When an ordered alloy with S on 1 of 16 Ge sites in Ge (space group Fd-3m) (neutral Ge15S cell of symmetry F-43m, in shear on (111) along [11-2], other stresses relaxed) is calculated with RPBE, the shear component of the Cauchy stress at an imposed shear strain of 21% is 3.30 GPa, the shear component of the Cauchy stress at an imposed shear strain of 24.5% is 3.46 GPa, the shear component of the Cauchy stress at an imposed shear strain of 26.5% is 3.50 GPa, the shear component of the Cauchy stress at an imposed shear strain of 28% is 3.48 GPa, the shear component of the Cauchy stress at an imposed shear strain of 29.8% is 3.38 GPa and the shear component of the Cauchy stress at an imposed shear strain of 31.5% is 3.12 GPa. We ran rev-vdW-DF2 on the reaction HCOOH* + F* → HCOO* + HF* on Mo(321) precovered with 10.8 F per nm² (1.11 nm² cell) (remark: this method missed its lab check on clean surfaces' barriers; it binds differently on the clean surface) and found that its difference in gas-referenced transition-state energy between the covered and clean surfaces (covered − clean) is 2.36 eV. When the reaction Ge-Se + H2S → Ge-SH + H-Se of one molecule with one Ge-Se bond in amorphous GeSe2 network (at one 2.44 Å bond picked for a low transition state, with the attacked Ge bonded to 2 Se, and the leaving Se to 2 Ge at an angle of 94° to the bond) is calculated with PBE0-D3(BJ) on r²SCAN+rVV10 geometries (remark: a learned potential made the glass), the calculated band gap Eg at Γ of the pristine host (no molecule present) is 2.39 eV and the calculated Γ-point electronic gap of the cell in the initial state (molecule in place, not yet reacted) is 2.39 eV. When PtAl2 (space group Fm-3m) (fluorite-type structure, under a constant hydrostatic tension of 2 GPa, in shear on (001) along [110], other stresses relaxed, stress and strain counted from the hydrostatic state) is calculated with RPBE, the shear component of the Cauchy stress at an imposed shear strain of 1.4% is 0.62 GPa, the shear component of the Cauchy stress at an imposed shear strain of 3.5% is 1.46 GPa, the shear component of the Cauchy stress at an imposed shear strain of 7% is 2.97 GPa and the shear component of the Cauchy stress at an imposed shear strain of 10.5% is 4.37 GPa. We ran transition-state theory on HSE06-D3(BJ)//r²SCAN+rVV10 with a ωB97M-V cluster correction on the reaction N-WF3(NH2)2* + NH3 → N-WF2(NH2)3* + HF (co-reactant's ligand exchange; following N-H* + WF6 → N-WF5* + HF and then N-WF5* + NH3 → N-WF4(NH2)* + HF and then N-WF4(NH2)* + NH3 → N-WF3(NH2)2* + HF; the grafted W is bonded to one N of the surface; one surface proton has also moved) on NH2/NH-terminated β-Si3N4(0001) (6.0 and 6.0 nm⁻², respectively) (1.50 nm² cell) (remark: r2SCAN+rVV10 missed its lab check on barriers; a higher saddle may lie on the way; the products lie above the transition state) and found that its log10(r/s⁻¹) per free site from the gas at 1 Torr and 100 °C is -4.1, its log10(r/s⁻¹) per free site from the gas at 1 Torr and 200 °C is -2.6, its log10(r/s⁻¹) per free site from the gas at 1 Torr and 300 °C is -1.6 and its log10(r/s⁻¹) per free site from the gas at 1 Torr and 400 °C is -0.9. We ran rev-vdW-DF2 on atomic H adsorbed on Ni/Si-terminated NiSi(111) precovered with 1.9 (EtCp) per nm² (1.54 nm² cell) (remark: this method missed its lab check on clean surfaces; the clean surface's cell may differ in width) and found that its adsorption energy relative to that on the clean surface (positive = destabilized) is 0.01 eV. When migration of the O atom deeper into Cu at its (111) surface (the most weakly bound atom of an adsorbed layer of 5.9 O atoms/nm² (3 per cell), with the others left on the surface, from its most stable site on the surface to that up to 2.15 Å deep) is calculated with r²SCAN+rVV10 on rescaled rev-vdW-DF2 geometries (remark: not checked against measurements; the saddle leads to a state with another adatom moved), the overall energy barrier without zero-point correction is 1.14 eV. When dissolved Ag in hexagonal hafnium diboride (space group P6/mmm, No. 191) (rich limits set by the pure elements or spontaneous vacancies, ignoring other compounds) is calculated with r2SCAN (remark: not checked against measurements; may not be converged with the cell's size; this route is in doubt), the activation energy for interstitial diffusion at equilibrium under Hf-rich conditions, referenced to the most stable site is 10.37 eV and the activation energy for interstitial diffusion at equilibrium under B-rich conditions, referenced to the most stable site is 11.92 eV. When polar orthorhombic (Pca21) ZrO2 with La on 3.12% of the cation sites and Cl on 1.56% of the anion sites (stress-free, one quasi-random Zr31LaO63Cl cell, uniform polarization reversal with the polar and spacer layers swapping roles) is calculated with r²SCAN+rVV10, the mean anion displacement relative to the cations is 0.542 angstrom and the average dynamical charge per anion along the switching path is -1.93 e. When Pd on Al's site in InAlP2 (space group P-4m2) (with the pure elements as reservoirs) is calculated with r²SCAN with HSE06 band edges (remark: not checked against measurements), the formation energy ΔEf with the Fermi level at the center of the bandgap is 2.28 eV and the q minimizing the formation energy E_f(q) at EF = Eg/2 above the VBM is -1 e. When Si on Zr's site next to Ti on Zr's site in monoclinic ZrO2 (space group P21/c) (charge +1, spin 1/2, about C1 symmetry, nucleus: O with 1 Si at 1.67 Å and 2 Zr at 2.46 to 2.64 Å, 2.14 Å from the atom with the most spin) is calculated with HSE06 (remark: a lower, rearranged state exists), the isotropic part of the ¹⁷O hyperfine tensor is -74.6 MHz, the anisotropic ¹⁷O hyperfine coupling constant b (A∥ = a + 2b) is -66.9 MHz, the ¹⁷O nuclear quadrupole coupling e²Qq/h is 6.73 MHz, the η is 0.35, the Voronoi spin population of the atom is 0.405 electrons and the integrated s spin density inside the atomic PAW sphere is 0.012 electrons. We ran DD-r²SCAN on the Sc_{Hf}–N_{O} complex in monoclinic hafnia (in its lowest form at each charge) (remark: the pair may not be bound; not checked against measurements) and found that its relaxation volume at charge -2, Fermi level at the top of the valence band is 6.0 Å³, its Ω_rel for q = -2 with EF at the conduction-band minimum is 3.5 Å³, its dE_f/dε_∥ ((001) biaxial strain, tension positive, charge state -2, EF = E_VBM) is -98 meV/% and its linear coefficient of E_f(ε) for uniaxial stress in the [100] direction, ε > 0 in tension, charge state -2, εF at the VBM is -119 meV/%. We ran r2SCAN on S on C's site at the C core of the Lomer edge dislocation in cubic silicon carbide (space group F-43m, No. 216) (Burgers vector 1/2⟨110⟩, line along ⟨110⟩, glide plane (001), core structure: 5/7 ring, one defect per 12.3 Å of line) (remark: not checked against measurements; the crystal between the cell's cores is strongly sheared) and found that its core-site defect level (+2/+1) above bulk Ev is 1.50 eV and its core-site defect level (+1/0) above bulk Ev is 1.53 eV. When Si on Al's site next to Si on Al's site in θ-Al2O3 (space group C2/m) (charge -2, Cs symmetry) is calculated with RPBE at r²SCAN's lattice, the mean bond length d_Si–O over 3 bonds of the defect Si that forms the shortest single Si–O contact is 1.671 angstrom and the mean bond length d_Si–O over 3 bonds of the defect Si whose shortest bond to O is the longer of the two is 1.765 angstrom. When the reaction Si(SiH3)4(g) → Si(SiH3)3* + SiH3* (dissociative adsorption) at neighbouring atoms of two dimers in one row (bare Si and bare Si) on otherwise H-passivated Si(001)-2×1 surface (2.36 nm² cell) is calculated with r²SCAN+rVV10, the d_Si–Si in the final state (FS), shorter of two bonds formed is 2.33 angstrom and the length of the longer of the two new Si–Si bonds in the product is 2.37 angstrom. When an O atom (neighbours In at 2.02 Å (which has 4 O), In at 2.10 Å (5 O), In at 2.12 Å (6 O); 3.16 Å from the defect) at an O vacancy (charge +2; the missing O was bonded to 2 In and 1 Ga; nearest metals Ga at 2.1 Å, In at 2.5 Å, In at 2.7 Å, In at 3.1 Å and In at 3.2 Å) in indium gallium oxide (amorphous, 3 In per 1 Ga) is calculated with r2SCAN (remark: such values missed their lab check; a learned potential made the glass), the ¹⁷O quadrupole coupling constant (C_Q) is 3.41 MHz and the quadrupole asymmetry parameter η is 0.73. When a single interstitial Co atom in a-In2O3 (charge -1, Fermi level at mid-gap, mean over cells' lowest sites) is calculated with r2SCAN (remark: not checked against measurements; a learned potential made the glass; charge or spin leaves the guest in some cells), the solution energy referenced to bulk Co is 0.72 eV and the dissolution energy with respect to a free Co atom is -3.90 eV. When the aqueous cleavage of the Si-C bond of Si(OH)2F-CH2SiH3 (a cluster model of SiC or SiCO) by OH⁻ with N(CH3)4⁺ (3 further explicit waters, etchant at 1 mol/L, its parts already together, associative path) is calculated with B3LYP-D4/C-PCM (remark: this method missed its lab check), the Gibbs free energy at 25 °C of the upper point relative to the lower point (points taken from the ωB97M-V barrier) is 144.2 kJ/mol. We ran HSE06 on an N vacancy near the interface of pseudomorphic Al0.5Ga0.5N on GaN(0001) (6.1 Å into the GaN from interface 2, the N face, (000-1), of GaN against Al0.5Ga0.5N, at a site bonded to 4 Ga) (remark: one site in one model; a metastable level; this method missed its lab check) and found that its vertical trap level above EV of GaN, charge state +2 → +1 is 1.36 eV, its Franck-Condon relaxation energy in charge state +1 after the vertical transition from +2 is 0.94 eV, its vertical trap level above EV of GaN, charge state +1 → +2 is -0.40 eV, its Franck-Condon relaxation energy in charge state +2 after the vertical transition from +1 is 0.82 eV and its total mass-weighted displacement, +2/+1 is 3.7 amu^½ Å. We ran harmonic transition-state theory on r²SCAN+rVV10//rev-vdW-DF2 on the reaction Rh(C2H4)2(acac)* + O* → Rh(C2H4)2* + CH3C(O)2CHC(CH3)O* on Rh(211) precovered with 7.9 O per nm² (1.78 nm² cell, acac: acetylacetonate) (remark: the same calculation in rev-vdW-DF2 missed its lab check on clean surfaces' barriers; the surface itself rearranges; the layer rearranges into a higher form than its reference, and a lower one may exist; the barrier may be too high, as the path starts above the reactants' lowest state; only an estimate, as no saddle converged; the slab's lower magnetic state isn't used; may be too fast, as any rise to the separated fragments isn't counted) and found that its common logarithm of the rate constant of the forward reaction in s⁻¹ per site, at 200 °C and unit coverages is -15.1, its common logarithm of the rate constant of the forward reaction in s⁻¹ per site, at 300 °C and unit coverages is -10.2 and its common logarithm of the rate constant of the forward reaction in s⁻¹ per site, at 400 °C and unit coverages is -6.8. We ran binary-encounter-Bethe (BEB) theory on G0W0 levels//ωB97X-D3(BJ) on gaseous ZnMeEt (name: ethyl(methyl)zinc) (remark: not checked against measurements) and found that its 70 eV total electron ionisation (EI) cross-section is 12.5 Å², its 100 eV total electron ionisation (EI) cross-section is 12.3 Å², its 200 eV total electron ionisation (EI) cross-section is 10.2 Å², its 500 eV total electron ionisation (EI) cross-section is 6.33 Å² and its 1000 eV total electron ionisation (EI) cross-section is 3.98 Å². We ran RPBE//rev-vdW-DF2 on SiF3CH3* → SiF2CH3* + F* on Si/Ti-terminated Ti5Si3(0001) (remark: the program warned about an electronic state) and found that its intrinsic activation energy of the surface step, from the adsorbed reactant is 0.01 eV and its transition-state level on the energy profile, with the gas-phase reactant as zero is -0.38 eV. When an In atom (bonded to 6 O at 2.09 to 2.52 Å) in indium gallium oxide (amorphous, 2 In per 1 Ga) (defect-free, quenched sample 3) is calculated with r2SCAN (remark: such values missed their lab check, which had only other elements; a learned potential made the glass), the ¹¹⁵In quadrupole coupling C_Q (eQV_zz/h) is 336 MHz and the quadrupole asymmetry parameter η is 0.59. We ran r²SCAN on HSE06 geometries on Mn_{Si} in zinc blende SiGe (an ordered alloy, charge +1, spin 1, about Td symmetry, nucleus: Si with 4 Ge at 2.39 to 2.41 Å, 3.94 Å from the atom with the most spin, mean of 12 alike) (remark: may be spin-contaminated; the isotropic part lacks core polarization) and found that its Si-29 contact hyperfine constant is -6.04 MHz and its ²⁹Si dipolar hyperfine coupling T (A∥ = a_iso + 2T) is 0.63 MHz. When the reaction Ti(N(CH3)2)3Cp(g) → TiN(s) + 21/4 C(s) + N2(g) + 23/4 CH4(g) is calculated with rev-vdW-DF2 (remark: this method missed its lab check, putting depositions too far uphill), the electronic energy change of the reaction, ΔE is -5.48 eV, the ΔG at 200 °C with each gas at 1 bar is -9.45 eV, the ΔG at 300 °C with each gas at 1 bar is -10.17 eV and the ΔG at 400 °C with each gas at 1 bar is -10.88 eV. We ran HSE06 ΔSCF on r²SCAN geometries on an O atom (neighbours Zn at 1.93 Å (which has 4 O), In at 2.07 Å (6 O), In at 2.10 Å (5 O)) in indium zinc oxide (amorphous, 5 In per 1 Zn) (defect-free, quenched sample 6) (remark: not checked against measurements; a learned potential made the glass) and found that its O 1s core-level binding energy shift relative to the O average in the defect-free film is -0.24 eV. When the reaction SiH3N(CH3)2* → N(CH3)2* + SiH3* on Si-terminated CoSi2(111) precovered with 4.0 (Cp) per nm² (1.49 nm² cell) is calculated with r²SCAN+rVV10//rev-vdW-DF2 (remark: the same calculation in rev-vdW-DF2 missed its lab check on clean surfaces' barriers; the layer has a lower arrangement that the search missed; the barrier may be too high, as the path starts above the reactants' lowest state; the barrier may be too low, as DFT didn't follow the whole path), the transition-state level on the energy profile, with the gas-phase reactant as zero is 1.76 eV. When an O atom (bonded to 2 In and 1 Ga; 3.31 Å from the defect) at an O vacancy with one H 2.3 Å away (charge -1; as H on metal; the missing O was bonded to 3 In; the metals nearest to the vacant site are In at 1.5 Å, In at 1.9 Å, In at 2.3 Å, In at 3.1 Å and In at 3.5 Å) in amorphous phase of In-Ga-Zn-O with 10:1:1 cation stoichiometry is calculated with HSE06 on r²SCAN geometries (remark: such values missed their lab check; a learned potential made the glass; it may ionize in a larger cell; metals trap two of the electrons, and in HSE06 such forms are almost never as stable as charge +1; the sign means little, as η is near 1), the ¹⁷O quadrupole coupling constant (C_Q) is 3.88 MHz. When a Zn atom (neighbours O at 1.93, 2.03, 2.31 and 2.31 Å; H at 1.61 Å; nearest metal In at 3.16 Å; 1.61 Å from the defect) at an O vacancy with one H 3.5 Å away (charge -1; as H on metal; the missing O was bonded to 3 In and 1 Zn; the metals nearest to the vacant site are In at 1.9 Å, In at 2.2 Å, In at 2.2 Å, In at 2.4 Å and Zn at 2.9 Å) in amorphous In-Ga-Zn oxide (In:Ga:Zn = 4:2:3) is calculated with HSE06 on r²SCAN geometries (remark: such values missed their lab check; a learned potential made the glass; it may ionize in a larger cell; metals trap two of the electrons, and in HSE06 such forms are almost never as stable as charge +1), the ⁶⁷Zn NMR quadrupolar coupling parameter C_Q is 26.4 MHz and the quadrupole asymmetry parameter η is 0.23. When interstitial O in the subsurface of Al-terminated NiAl(100) (the most weakly bound atom of an adsorbed layer of 10.6 O atoms/nm² (7 per cell), with the others left on the surface, most stable site up to 2.15 Å deep) is calculated with rev-vdW-DF2 (remark: the layer reconstructs the surface, and other reconstructions may be lower; a whole plane shifted sideways, so it may depend on the slab's size; metastable, as a structure with a displaced host atom lies lower), the wavenumber ν̃ of the lowest of three localised oxygen vibrations in a static lattice is 372 cm^-1, the O vib. freq. (fixed host, 2nd highest of 3 modes) is 441 cm^-1 and the vibrational wavenumber of O in the frozen host (highest of its three modes) is 706 cm^-1. We ran ωB97X-D3(BJ) on the transition state of the gas-phase reaction Mo(cyclo[CH2CHCHCHCHCHCH])(CO)2 + Si(CH3)(OSiH3)3 → Mo(cyclo[CH2CHCHCHCHCHCH])(Si(OSiH3)3)(CH3)(CO)2 (singlet path; second reactant: a molecular model of a methyl; surface modeled: a low-k organosilicate) and found that its absolute value of the imaginary frequency is 100 cm^-1 and its Hirshfeld partial charge summed over the first reactant's atoms is 0.21 e. When bulk AlN (P63mc) in which tellurium occupies 6.25% of the nitrogen positions (impurity density 3.0×10²¹ cm⁻³) (periodic array of neutral dopants, at the undoped r2SCAN lattice, no spin-orbit coupling) is calculated with HSE06 on r²SCAN geometries (remark: not checked against measurements; the structure may be peculiar to so small a cell), the calculated mean energy of the minority-spin Te p level in the gap relative to the VBM is 1.04 eV, the calculated lower edge of the minority-spin Te p in-gap level relative to the valence band maximum is 1.03 eV, the calculated top of the minority-spin-channel Te p defect band in the gap, referenced to the VBM is 1.05 eV, the occupancy of the minority-spin Te p-like gap state is 100 % and the Te site projection of the spin-minority Te p-derived gap state is 49 %.